{"compound": "Au-Ga-Sn compound Au3GaSn2", "space_group": "I4/mmm", "method": "r2SCAN", "interband part of Im ε(ω) at a photon energy of 3 eV": 5.5, "interband part of Im ε(ω) at a photon energy of 5 eV": 3.3}
{"compound": "ordered PdIn0.75Al0.25", "space_group": "P4/mmm", "method": "r2SCAN", "interband part of Im ε(ω) at a photon energy of 0.5 eV": 20, "interband part of Im ε(ω) at a photon energy of 0.75 eV": 8.4, "interband part of Im ε(ω) at a photon energy of 1 eV": 11, "interband part of Im ε(ω) at a photon energy of 1.25 eV": 4.3, "interband part of Im ε(ω) at a photon energy of 1.5 eV": 3.4, "interband part of Im ε(ω) at a photon energy of 2 eV": 6.0}